DFT results

a-In–Ga–Zn–O with cation ratio In:Ga:Zn = 4:2:3, O atom (bonded to 2 In, 1 Ga and 1 Zn; 3.22 Å from the defect) at interstitial H (charge +1; as a hydroxyl; nearest metals Zn at 2.3 Å, Zn at 2.4 Å, In at 2.7 Å, In at 2.8 Å and Ga at 2.9 Å) / r2SCAN meta-GGA (remark: such values missed their lab check; a learned potential made the glass; the structure isn't a minimum in HSE06; includes a lasting rearrangement of the glass) / quadrupole coupling C_Q of ¹⁷O: 1.94 MHz / field-gradient asymmetry η: 0.43
a single Al adatom at a B step (with a triangular microfacet) of Cu(111) / transition-state theory on r²SCAN+rVV10 (remark: this method missed its lab check on barriers; the adatom is metastable, as it's lower once it enters or rearranges the surface; the prefactor is assumed, and may be tenfold off; only a scale, as the barrier is under 3 kT) / rate per path of descending the step by exchange (25 °C): 2.2e+11 s⁻¹ / rate per path of descending the step by exchange (100 °C): 3.6e+11 s⁻¹ / rate per path of descending the step by exchange (250 °C): 6.3e+11 s⁻¹ / rate per path of descending the step by exchange (400 °C): 8.7e+11 s⁻¹
CaAuBi (P6<sub>3</sub>mc, #186), crystal structure from r2SCAN / r2SCAN meta-GGA (remark: without dispersion, so weakly bound layers or chains may lie too far apart; its Fermi surface is small, so slight doping could change this greatly) / product ρλ of resistivity and mean free path (constant mean free path, along a): 147 ×10⁻¹⁶ Ω m² / product ρλ of resistivity and mean free path (constant mean free path, along c): 299 ×10⁻¹⁶ Ω m² / product ρλ of resistivity and mean free path (constant mean free path, from the conductivity's mean over directions): 177 ×10⁻¹⁶ Ω m²
3-hexyne adsorbed on TiN(111), with a full layer of O in the places of the next N, coverage 0.68 per nm², intact / r²SCAN+rVV10 (remark: not checked against measurements; an idealized termination; a bond of the surface opens) / adsorption energy (negative if bound): -0.77 eV